DFT results

At the ωB97M-V//ωB97X-D3(BJ) level, the I⁻ + CaI⁺ ion-pair channel of gas-phase CaI2 under electron impact (remark: not checked against measurements) shows a thermochemical threshold at 0 K of 6.66 eV.
According to PBE0-D3(BJ)//ωB97X-D3(BJ), the gas-phase dissociative electron attachment e⁻ + TaCl4 → TaCl3⁻ + Cl (remark: not checked against measurements; a ground state's spin is unsure) has a thermochemical threshold at 0 K of 2.99 eV.
According to ωB97M-V//ωB97X-D3(BJ), the H⁻ + TiF⁺ ion-pair channel of gas-phase TiHF under electron impact (remark: not checked against measurements) has a thermochemical threshold at 0 K of 8.91 eV.
According to ωB97M-V//ωB97X-D3(BJ), the gas-phase ion-pair formation e⁻ + iBu → Me2C=CH2⁺ + H⁻ + e⁻ (parent molecule: isobutyl radical) (remark: not checked against measurements) has a thermochemical threshold at 0 K of 9.41 eV.
At the PBE0-D3(BJ)//ωB97X-D3(BJ) level, the ionizing electron–GeF(OH) collision producing GeF + OH⁺ + 2e in the gas phase (remark: not checked against measurements) shows a thermochemical threshold at 0 K of 17.45 eV.
According to ωB97M-V//ωB97X-D3(BJ), gas-phase negative ion formation via e⁻ + TeF2 → TeF⁻ + F (remark: not checked against measurements) has a thermochemical threshold at 0 K of 1.50 eV.
At the PBE0-D3(BJ)//ωB97X-D3(BJ) level, the dissociative (e,2e) reaction of gas-phase WF4(OH) leading to neutral WF3(OH) and the F⁺ ion (remark: not checked against measurements) shows a thermochemical threshold at 0 K of 22.31 eV.
According to PBE0-D3(BJ)//ωB97X-D3(BJ), the gas-phase ion-pair formation e⁻ + BF3(SMe2) → BF3⁻ + Me2S⁺ + e⁻ (remark: not checked against measurements) has a thermochemical threshold at 0 K of 9.35 eV.
At the PBE0-D3(BJ)//ωB97X-D3(BJ) level, the gas-phase DEA reaction SiHCl2 + e⁻ → SiHCl + Cl⁻ (remark: not checked against measurements) shows a thermochemical threshold at 0 K of 0.01 eV.
According to CCSD(T)//ωB97X-D3(BJ), the gas-phase dissociative electron attachment e⁻ + CpH → Cp⁻ + H (parent molecule: cyclopentadiene) (remark: not checked against measurements) has a thermochemical threshold at 0 K of 1.67 eV.
According to PBE0-D3(BJ)//ωB97X-D3(BJ), the gas-phase dissociative ionization e⁻ + Ge(OMe)4 → Ge(OMe)3⁺ + OCH3 + 2 e⁻ (remark: not checked against measurements) has a thermochemical threshold at 0 K of 10.74 eV.
At the B2GP-PLYP-D3(BJ)//ωB97X-D3(BJ) level, the H⁺ + Pd + 2e⁻ channel in the electron ionization of gas-phase PdH (remark: not checked against measurements) shows a thermochemical threshold at 0 K of 15.72 eV.